First-principles data

Calculations on tetragonal Ca1 Cu9 Sn4 [I4/mcm, tetragonal] with r2SCAN yield a calculated E$_{g}$ (with SOC) of 0.00 eV.
Calculations on trigonal ordered Rb$_{1.5}$Na$_{0.5}$ZnF$_{4}$ [P-3m1, trigonal] with HSE06 yield a calculated min. direct gap of 7.16 eV and a calculated E$_{g}$ (with SOC) of 7.15 eV.
Calculations on Ca2IrCu3Ga4 [P-4m2] with r2SCAN yield a mean atoms-in-molecules (AIM) basin volume for Ca of 13.5 Å3, a mean atoms-in-molecules (AIM) basin volume for Ir of 24.4 Å3, a mean atoms-in-molecules (AIM) basin volume for Cu of 17.1 Å3 and a mean atoms-in-molecules (AIM) basin volume for Ga of 17.7 Å3.
With r2SCAN, we obtain for Ca3Ni2Cu2As4 [P-3m1] an absorptive part ε$_{2}$ of the interband dielectric function averaged from 800 to 2500 nm of 13.
Calculations on tetragonal Ba1 Rh1 Sn1 [P4/nmm, tetragonal] with r2SCAN yield a barium 5p occupation number per atom of 6.0, a barium 5p band centre (filled states only, Fermi level at zero) of -14.12 eV, a rhodium 4d occupation number per atom of 8.5, a rhodium 4d band centre (filled states only, Fermi level at zero) of -2.48 eV, a tin 5s occupation number per atom of 1.6 and a tin 5s band centre (filled states only, Fermi level at zero) of -7.69 eV.
With r²SCAN+U, we obtain for orthorhombic Mo1 O3 Y1 [Pnma, orthorhombic] a second-order elastic constant C$_{44}$ of 48.6 GPa, a second-order elastic constant C$_{55}$ of 99.1 GPa and a second-order elastic constant C$_{66}$ of 76.1 GPa.
Calculations on monoclinic Cu11 Si1 Y1 [C2/m, monoclinic] with r2SCAN yield a mean atoms-in-molecules (AIM) basin volume for Y of 14.4 Å3, a mean atoms-in-molecules (AIM) basin volume for Cu of 12.7 Å3 and a mean atoms-in-molecules (AIM) basin volume for Si of 13.7 Å3.
With r2SCAN, we obtain for orthorhombic Pt2 Si1 Ti1 [Cmcm, orthorhombic] an ε′(633 nm) of 11 and an imaginary part of the dielectric function at 633 nm of 27.
Calculations on trigonal Bi1 O6 Pt1 Ra1 [P312, trigonal] with r2SCAN yield a nearest-neighbour Pt–O distance of 1.98 Å, a nearest-neighbour Bi–O distance of 2.13 Å and a nearest-neighbour Ra–O distance of 2.77 Å.
With r2SCAN, we obtain for hexagonal Bi2 Mg6 Rh1 [P-62m, hexagonal] a bare Drude plasma energy of 4.29 eV, a lowest unscreened intraband plasma energy over electric-field directions of 4.13 eV, a lowest bulk plasmon energy of 13.01 eV, a −ε$_{1}$/ε$_{2}$ at 633 nm of 0.03, a solar absorptivity of the opaque material of 45 % and a fraction of daylight transmitted by a 10-nm-thick film of 28 %.
With r²SCAN+rVV10, we obtain for triclinic C$_{20}$H$_{15}$N$_{2}$OP [P-1, triclinic] a nearest-neighbour C–H distance of 1.08 Å, a nearest-neighbour C–N distance of 1.31 Å, a first-neighbor distance r(C–C) of 1.37 Å and a nearest-neighbour P–O distance of 1.49 Å.
With r²SCAN+rVV10, we obtain for monoclinic C$_{16}$H$_{14}$O$_{6}$Zn [P2$_{1}$, monoclinic] an electron effective mass along the b axis of 5.3 m₀ and an electron effective mass along a of 5.8 m₀.